[vdW-DF3-opt2] In₆P₂As₃Sb [Pmm2]: calculated energy separation between the highest filled and lowest empty states = 0.000 eV